Computed values

In2ZrBr6 (space group P-3m1)
functional: DFT-HSE06
theoretical lowest direct bandgap: 3.243 eV

ordered Sc0.25In0.25Al0.5N (space group C2/m)
functional: DFT-PBEsol
static k value: 31.4

CaCo3SnGe (space group P-6m2)
functional: DFT-HSE06
incompressibility: 121 GPa

In6AsP2Sb3 (space group C2/m)
functional: HISS
average volume per atom: 24.2 Å³/atom

Al2S3 (aluminium sulfide) (space group C2/m)
functional: r2SCAN+D3(BJ)
remark: without LO-TO splitting
highest phonon wavenumber at q = 0 (without LO–TO splitting): 549 cm^-1

ordered Cd0.25Hg0.75Te (space group I-42m)
functional: PBEsol+D3(BJ)
theoretical E_g: 0.00 eV

Hg3BeSeTe3 (space group Pmm2)
functional: PET-OMAD-S (machine-learned potential)
remark: without LO-TO splitting
highest phonon wavenumber at q = 0 (without LO–TO splitting): 444 cm^-1

AuCuCoSn (space group P3m1), at 15 GPa
functional: DFT-PBEsol
electronic DOS in a window of about ±0.2 eV centered on the Fermi energy: 0.594 states/eV per atom
average Fermi velocity: 3.734 10⁵ m/s
orientationally averaged unscreened plasma frequency: 4.254 eV
free-carrier plasma energy in the ab plane: 4.530 eV
Drude ħω_p (c-axis component): 3.640 eV
ρ × λ (directional average): 11.64 10⁻¹⁶ Ω m²